Simulation summary

Calculations on a surface Co atom (bonded to H and 9 Co, and to Si of the adsorbate; 0.1 Å above the adsorbate-free surface's top heavy atom) beside reacted SiH(NMe2)3 (split into C6H18N3Si (on Co) and H (on Co)) on bare Co(0001) (coverage 1.19 per nm²) with RPBE ΔSCF on r²SCAN+rVV10 geometries (remark: its lab check passed, but had no case like this; other products may be lower; about the mean of a spin-split line) yield a ΔBE(Co 2p3/2) vs. the substrate peak of -0.02 eV.
With r²SCAN ΔSCF on r²SCAN+rVV10 geometries, we obtain for a surface Co atom (bonded to 7 Si, and to C of the adsorbate; 0.4 Å below the adsorbate-free surface's top heavy atom) beside reacted CF3 (split into CF2 (on Co and Si) and F (on Si)) on pristine CoSi2(111) terminated by a complete Si–Co–Si triple layer (θ = 0.91 nm⁻²) (remark: its lab check passed, but had no case like this; other products may be lower) a ΔBE(Co 2p3/2) vs. the substrate peak of -0.03 eV, an initial-state contribution to the Co 2p3/2 core-level shift relative to the substrate peak of 0.10 eV and a final-state (screening) contribution to the Co 2p3/2 binding energy shift from the substrate line of -0.13 eV.